According to transition-state theory on r2SCAN+rVV10 (no better than guessing on published processes), the initial uptake of MoO2Cl2 with no inhibitor on θ-TaN(0001), with a full layer of NH in the places of the next N versus amorphous HfO2 with 6.7 OH per nm² (precursor partial pressure 10 Pa) (remark: this method missed its lab check on sticking probabilities; first steps on ideal surfaces, not a film's selectivity; one patch of a glass that a learned potential made; this approach missed its lab check on selectivity) has a base-10 logarithm of the ratio of the uptake rate on NH-covered TaN to that on HfO2 at 250 °C of -4.3.